Sc3InO2 in Pmmn
functional: r²SCAN
quadrupole coupling size (O): 0.642 MHz
highest NQR line (O): 0.193 MHz

HfPt5Ge in P4/mmm
functional: r²SCAN
plasma frequency: 2.93 eV
rms Fermi velocity: 6.91 ×10⁵ m/s
resistivity times mean free path: 45.9 ×10⁻¹⁶ Ω m²
lowest plasma frequency: 2.84 eV
highest plasma frequency: 3.09 eV
resistivity times mean free path along best axis: 37.8 ×10⁻¹⁶ Ω m²

MoNi4Ru in C2/m
functional: r²SCAN
nearest neighbours (Ni–Ru): 2.51 Å
nearest neighbours (Mo–Ni): 2.52 Å

TaV2Ru3 in P4/mmm, Ru-99 Mossbauer data
functional: r²SCAN
mean isomer shift against Ru metal: 0.08 mm/s